DFT results

Compound; Space group; Theory; Result
ZnPt4Y2Ge3; P-4m2; DFT (r2SCAN); "number of electrons in occupied 4s states per Ge atom 1.4; centre of gravity of the occupied Ge 4s states with respect to the Fermi energy -9.66 eV; number of electrons in occupied 4p states per Ge atom 3.0; centre of gravity of the occupied Ge 4p states with respect to the Fermi energy -4.11 eV"
NbRbOBr4; C2; r2SCAN+rVV10; "number of electrons in occupied 4p states per Rb atom 6.0; mean energy of the filled rubidium 4p states measured from the valence band edge -9.05 eV; number of electrons in occupied 4d states per Nb atom 3.0; mean energy of the filled niobium 4d states measured from the valence band edge -3.00 eV; number of electrons in occupied 2p states per O atom 4.6; mean energy of the filled oxygen 2p states measured from the valence band edge -3.22 eV"
CoTi6Ge2; P-62m; DFT (r2SCAN); "number of electrons in occupied 3d states per Ti atom 2.9; centre of gravity of the occupied Ti 3d states with respect to the Fermi energy -1.44 eV; number of electrons in occupied 3d states per Co atom 7.9; centre of gravity of the occupied Co 3d states with respect to the Fermi energy -2.30 eV; number of electrons in occupied 4s states per Ge atom 1.4; centre of gravity of the occupied Ge 4s states with respect to the Fermi energy -9.04 eV"
CrGdON; Pca2_1; DFT (r2SCAN); "number of electrons in occupied 2p states per O atom 4.9; mean energy of the filled oxygen 2p states measured from the valence band edge -4.91 eV; number of electrons in occupied 2p states per N atom 4.2; mean energy of the filled nitrogen 2p states measured from the valence band edge -3.51 eV"
InAuSe2; I-42m; r2SCAN+rVV10; "number of electrons in occupied 5d states per Au atom 9.6; mean energy of the filled gold 5d states measured from the valence band edge -2.90 eV; number of electrons in occupied 5s states per In atom 1.0; mean energy of the filled indium 5s states measured from the valence band edge -5.62 eV; number of electrons in occupied 5p states per In atom 1.6; number of electrons in occupied 4p states per Se atom 4.5"
HfCe3K4Se8; R-3m; r2SCAN+rVV10; "number of electrons in occupied 4p states per Se atom 4.8; centre of gravity of the occupied Se 4p states with respect to the Fermi energy -3.80 eV"
SrRh2Zn9; I41/amd; DFT (r2SCAN); "number of electrons in occupied 4d states per Rh atom 8.9; centre of gravity of the occupied Rh 4d states with respect to the Fermi energy -2.40 eV; number of electrons in occupied 3d states per Zn atom 10; centre of gravity of the occupied Zn 3d states with respect to the Fermi energy -7.52 eV"
PuMgPb2O6; P2_1/c; r2SCAN+U; "number of electrons in occupied 6s states per Pb atom 1.8; mean energy of the filled lead 6s states measured from the valence band edge -5.75 eV; number of electrons in occupied 6p states per Pb atom 0.9; mean energy of the filled lead 6p states measured from the valence band edge -3.33 eV; number of electrons in occupied 6d states per Pu atom 1.7; mean energy of the filled plutonium 6d states measured from the valence band edge -4.61 eV"